| Compound | Symmetry | System | Method | Remark | Result | experiment |
|---|---|---|---|---|---|---|
| Ba2MgSi2O7 | C2/c | - | r2SCAN meta-GGA | - | cell volume per atom 14.9 A^3/atom | - |
| (0001)-oriented Zr2AlC MAX phase surface | #194 | sites: 2 | RPA, on RPBE's structures | - | adsorption energy of CO in the random phase approximation -2.49 eV | - |
| Zr2Fe3Si | #194 | - | r2SCAN meta-GGA | - | E_f -0.46 eV per atom | - |
| MgMo2O7 | #14 | point defect Co_i | r2SCAN meta-GGA | - | Co–host binding energy for a single guest atom -2.07 eV; effective volume of one added cobalt atom -6.1 Å³; net cell magnetic moment change ΔM for one added Co atom 1 μ_B | - |
| ordered Hf0.75Zr0.25C | #221 | - | r²SCAN+rVV10 | - | E_f -1.10 eV per atom | - |
| HfTeO5 | #14 | - | r2SCAN meta-GGA | - | shear modulus μ 74 GPa; Young modulus 186 GPa | - |
| NaGeSbTe3 | #156 | neutral point defect V_Te | r²SCAN+rVV10 | - | net magnetic moment of the vacancy supercell relative to the pristine supercell 0.00 μ_B | - |
| β-Ca3N2 | - | - | r2SCAN meta-GGA | - | cell volume per atom 18.1 A^3/atom | - |
| BeB2C2 | Pmmn | - | r²SCAN+rVV10 | - | bulk elastic modulus 204 GPa | - |
| Sr2ZnAsP | Pmmn | - | r²SCAN+rVV10 | - | calculated bandgap energy 0.42 eV | - |
| Ba4VN4 | P-1 | - | r²SCANh | - | calculated bandgap energy 0.49 eV | - |
| ScCoSi | Pnma | (201) surface | r2SCAN meta-GGA | - | vacuum work function 3.83 eV | - |
| SrGeSe2 | #14 | - | r²SCAN+rVV10 | - | E_f -1.29 eV per atom | - |
| Sr5Ge2N6 | #19 | - | G0W0 with spin-orbit coupling | - | calculated bandgap energy 2.95 eV | - |
| (110)-oriented ordered Ag2ZnGe0.125Si0.875Se4 surface | #82 | - | r2SCAN meta-GGA | may be polar | surface energy 0.45 J/m^2 | - |
| HfMn2 | #194 | - | r2SCAN meta-GGA | - | mass density 10.08 g/cm3; formation energy ΔE_cp relative to the most competing phases -76 meV per atom; cohesive energy (E_coh) 4.46 eV per atom; electronic density of states at the Fermi level N(E_F) 0.49 per eV per atom | - |
| Ti4N | #221 | - | r2SCAN meta-GGA | - | cell volume per atom 14.4 A^3/atom | - |
| ZnMnS2 | #156 | - | r²SCAN+rVV10 | - | cell volume per atom 20.3 A^3/atom | - |
| MoO(PO4) | #9 | (010) slab | r²SCAN+U | - | surface energy 0.99 J/m^2 | - |
| BaAl2Se4 | #66 | - | r²SCAN+rVV10 | - | mass density 4.20 g/cm3; formation energy ΔE_cp relative to the most competing phases -57 meV per atom; cohesive energy (E_coh) 4.45 eV per atom | BaAl2Se4 (P4/nnc): density 4.18 g/cm³ (directly measured density) |
| CaAu4Zn2 | #139 | neutral point defect V_Zn | r2SCAN meta-GGA | - | net magnetic moment of the vacancy supercell relative to the pristine supercell 0.00 μ_B | - |
| Sr3SiO5 | #130 | - | r2SCAN meta-GGA | - | bulk elastic modulus 63 GPa | - |
| Zr6PdZn | #200 | - | r2SCAN meta-GGA | the magnetic order is undecided | highest magnetic moment on any atom 0.06 μ_B; magnetisation μ_0M 0.05 T; magnitude of the spin polarisation P at the Fermi energy 2 %; FM stabilisation energy against the most favourable competing order 0.0 meV per magnetic atom | - |
| In2Ti2O7 | #12 | - | HSE06 hybrid DFT | - | calculated lowest direct bandgap 4.88 eV; mass density 4.84 g/cm3; formation energy ΔE_cp relative to the most competing phases 16 meV per atom | - |
| NaTbP2S6 | #2 | - | r²SCAN+rVV10 | - | mass density 3.28 g/cm3; formation energy ΔE_cp relative to the most competing phases -34 meV per atom | - |
| scheelite-type SrMoO4 | - | - | r2SCAN meta-GGA | - | mass density 4.68 g/cm3; formation energy ΔE_cp relative to the most competing phases -254 meV per atom; cohesive energy (E_coh) 5.89 eV per atom | density 4.662 g/cm³ (scheelite) |
| Ca3GeO | #62 | point defect Sc_Ca | the study of a defect (r²SCAN, against HSE06's band edges) | - | E_f(defect) at E_F = (E_V + E_C)/2 for the most favorable chemical potentials 0.55 eV; defect formation energy at mid-gap on the lowest-energy site under the most favorable growth conditions 0.51 eV | - |
| zircon-type TmCrO4 | - | - | HSE06 hybrid DFT | 4f levels left out | calculated bandgap energy 1.94 eV | - |
| SnS | #62 | - | HSE06+D3 | - | net magnetic moment μ 0.00 μB per atom | - |
| KDyTe2 | #166 | - | HSE06 hybrid DFT | 4f levels left out | calculated lowest direct bandgap 3.02 eV; calculated band gap with SOC 1.67 eV | - |
| Y2FeCo2 | #71 | - | r2SCAN meta-GGA | - | net magnetic moment μ 0.00 μB per atom | - |
| (110)-oriented Zr2MoIn surface | #123 | - | r2SCAN meta-GGA | on (110), next to Mo and Zr | r2SCAN dissociative adsorption energy of NH3 (adjacent fragments) -2.53 eV | - |